When the (221) surface of Sr2BiVO6 [Cmc21] is calculated with r2SCAN, the surface energy is 0.7 J m-2.

We ran r2SCAN on a (111) slab of RhPdB [#43] and found that its surface energy is 1.9 J m-2.

We ran r²SCAN+U on a (11-20) slab of CuNbO3 [#161] and found that its surface energy is 1.0 J m-2.

When a (102) slab of La2Mn2O3Se2 [#139] is calculated with r2SCAN, the surface energy is 0.9 J m-2.

When a (101) slab of lanthanum stannate [#2] is calculated with r2SCAN, the surface energy is 0.9 J m-2.

We ran r2SCAN on a (010) slab of lithium aluminum disulfide [#33] and found that its surface energy is 0.7 J m-2.

When a (0001) slab of ScHfSbO6 [#149] is calculated with r2SCAN, the surface energy is 1.0 J m-2.

When a (110) slab of Zn2SiTe4 [#82] is calculated with r²SCAN+rVV10, the surface energy is 0.7 J m-2.

When a (110) slab of Zr4Ga5 [#139] is calculated with r2SCAN, the surface energy is 1.7 J m-2.

When a (301) slab of perovskite thulium cobaltite (non-spin-polarized) is calculated with r²SCAN+U (remark: may be polar), the surface energy is 2.1 J m-2.

When a (20-1) slab of tantalum diantimonide [#12] is calculated with r2SCAN, the surface energy is 0.8 J m-2.

When a (100) slab of CuNi2O4 [#227] is calculated with r2SCAN, the surface energy is 1.0 J m-2.